DFT results

Calculations on Sr8Mo6O21 (P1, triclinic) with DFT (r2SCAN) yield a volume of 13.3 Å³/atom. Calculations on MnInO2(BO3) (P-1, triclinic) with r2SCAN+U yield a volume of 10.0 Å³/atom. Calculations on AlTa3N6 (Cmcm, orthorhombic) with DFT (r2SCAN) yield a volume of 12.1 Å³/atom. With DFT (r2SCAN), we obtain for Al2WO5 (Pnnm, orthorhombic) a volume of 11.9 Å³/atom. With r2SCAN+U, we obtain for Cu5FeSc2Ga3AlO13 (P3m1, trigonal) a volume of 11.3 Å³/atom. With r2SCAN+rVV10, we obtain for BiTeS4 (P-1, triclinic) a volume of 29.2 Å³/atom. Calculations on Mo3PN4 (Cm, monoclinic) with r2SCAN+rVV10 yield a volume of 10.5 Å³/atom. With hybrid DFT (HSE06), we obtain for Al6TeO12 (R-3, rhombohedral) a volume of 8.8 Å³/atom.